First-principles data

With r2SCAN+rVV10, we obtain for SnAsSe<sub>3</sub> (P6<sub>3</sub>mc) an interband ε2 (3 eV) of 27 and an interband ε2 (5 eV) of 6.1. With r2SCAN+rVV10, we obtain for SrZn2Sb2 (Amm2) an interband ε2 (3 eV) of 23 and an interband ε2 (5 eV) of 9.4. Calculations on NiCuGa (Cm) with DFT-r2SCAN yield an interband ε2 (3 eV) of 11 and an interband ε2 (5 eV) of 10. Calculations on SrIn<sub>2</sub>Al<sub>2</sub> (I4/mmm) with DFT-r2SCAN yield an interband ε2 (0.5 eV) of 21, an interband ε2 (0.75 eV) of 14, an interband ε2 (1 eV) of 13, an interband ε2 (1.25 eV) of 19, an interband ε2 (1.5 eV) of 23 and an interband ε2 (2 eV) of 32. Calculations on Nb<sub>3</sub>Mo<sub>2</sub>Ru (P4/mmm) with DFT-r2SCAN yield an interband ε2 (3 eV) of 21 and an interband ε2 (5 eV) of 20. Calculations on ErNiGe (Pnma) with DFT-r2SCAN yield an interband ε2 (0.5 eV) of 38, an interband ε2 (0.75 eV) of 18, an interband ε2 (1 eV) of 13, an interband ε2 (1.25 eV) of 17, an interband ε2 (1.5 eV) of 17 and an interband ε2 (2 eV) of 15. With DFT-r2SCAN, we obtain for Sr<sub>2</sub>Pd<sub>2</sub>Ga (C2/c) an interband ε2 (0.5 eV) of 57, an interband ε2 (0.75 eV) of 47, an interband ε2 (1 eV) of 41, an interband ε2 (1.25 eV) of 31, an interband ε2 (1.5 eV) of 22 and an interband ε2 (2 eV) of 13. Calculations on Sr<sub>3</sub>CaRh (C222<sub>1</sub>) with r2SCAN+rVV10 yield an interband ε2 (0.5 eV) of 54, an interband ε2 (0.75 eV) of 42, an interband ε2 (1 eV) of 25, an interband ε2 (1.25 eV) of 17, an interband ε2 (1.5 eV) of 12 and an interband ε2 (2 eV) of 7.2. Calculations on ZrNiAl<sub>2</sub> (Cmcm) with DFT-r2SCAN yield an interband ε2 (3 eV) of 13 and an interband ε2 (5 eV) of 11. Calculations on Cu2Co3PdSe8 (R3m) with DFT-r2SCAN yield an interband ε2 (3 eV) of 10 and an interband ε2 (5 eV) of 3.2. With DFT-r2SCAN, we obtain for Ta<sub>3</sub>Mo<sub>2</sub>Fe (P4/mmm) an interband ε2 (0.5 eV) of 112, an interband ε2 (0.75 eV) of 65, an interband ε2 (1 eV) of 57, an interband ε2 (1.25 eV) of 33, an interband ε2 (1.5 eV) of 26 and an interband ε2 (2 eV) of 24. With DFT-r2SCAN, we obtain for Ti<sub>5</sub>P<sub>2</sub> (C2/c) an interband ε2 (0.5 eV) of 67, an interband ε2 (0.75 eV) of 49, an interband ε2 (1 eV) of 41, an interband ε2 (1.25 eV) of 32, an interband ε2 (1.5 eV) of 30 and an interband ε2 (2 eV) of 23. Calculations on Ba<sub>2</sub>Zn<sub>5</sub>In (Cmcm) with DFT-r2SCAN yield an interband ε2 (0.5 eV) of 95, an interband ε2 (0.75 eV) of 63, an interband ε2 (1 eV) of 38, an interband ε2 (1.25 eV) of 30, an interband ε2 (1.5 eV) of 21 and an interband ε2 (2 eV) of 11. Calculations on La2RuB10 (Pbam) with DFT-r2SCAN yield an interband ε2 (3 eV) of 11 and an interband ε2 (5 eV) of 7.9. Calculations on Y2CuGa3 (Fmmm) with DFT-r2SCAN yield an interband ε2 (3 eV) of 11 and an interband ε2 (5 eV) of 10. With DFT-r2SCAN, we obtain for HfTiIn<sub>2</sub> (P4/mmm) an interband ε2 (3 eV) of 15 and an interband ε2 (5 eV) of 12. With DFT-r2SCAN, we obtain for Pd<sub>8</sub>Cu<sub>2</sub>Bi (C2/m) an interband ε2 (0.5 eV) of 86, an interband ε2 (0.75 eV) of 66, an interband ε2 (1 eV) of 51, an interband ε2 (1.25 eV) of 37, an interband ε2 (1.5 eV) of 30 and an interband ε2 (2 eV) of 19. Calculations on SrAg<sub>4</sub>Ga (Cmmm) with DFT-r2SCAN yield an interband ε2 (3 eV) of 3.8 and an interband ε2 (5 eV) of 4.2. Calculations on Sc<sub>2</sub>Rh<sub>5</sub>Ga (Pbam) with DFT-r2SCAN yield an interband ε2 (3 eV) of 20 and an interband ε2 (5 eV) of 9.8. Calculations on Sn<sub>3</sub>AsTeS (P2<sub>1</sub>/m) with r2SCAN+rVV10 yield an interband ε2 (3 eV) of 15 and an interband ε2 (5 eV) of 7.0. With r2SCAN+rVV10, we obtain for ZnGa<sub>3</sub>Sb<sub>4</sub> (I-42m) an interband ε2 (3 eV) of 10 and an interband ε2 (5 eV) of 11. Calculations on VSiAs (P4/nmm) with DFT-r2SCAN yield an interband ε2 (0.5 eV) of 27, an interband ε2 (0.75 eV) of 19, an interband ε2 (1 eV) of 14, an interband ε2 (1.25 eV) of 17, an interband ε2 (1.5 eV) of 17 and an interband ε2 (2 eV) of 22. Calculations on ScCo8 (I4/mmm) with DFT-r2SCAN yield an interband ε2 (3 eV) of 17 and an interband ε2 (5 eV) of 6.0. Calculations on SrCaAgGa (F-43m) with DFT-r2SCAN yield an interband ε2 (3 eV) of 6.6 and an interband ε2 (5 eV) of 5.7.